DFT results

At the HSE level, a technetium atom occupying a hafnium lattice site in monoclinic hafnium oxide (P2_1/c) (charge -1, spin 1, about C1 symmetry, nucleus: O with 2 Hf at 2.03 to 2.10 Å and 1 Tc at 2.09 Å, 2.09 Å from the atom with the most spin) shows an isotropic ¹⁷O hyperfine coupling a of 2.33 MHz, an axial ¹⁷O hyperfine coupling b (A∥ = a + 2b) of -2.55 MHz, a quadrupole coupling eQVzz/h of ¹⁷O of -2.94 MHz, a field-gradient asymmetry η of 0.42, a net spin on the atom (in its Voronoi cell) of 0.039 electrons and a net s spin on the atom (in its PAW sphere) of -0.001 electrons.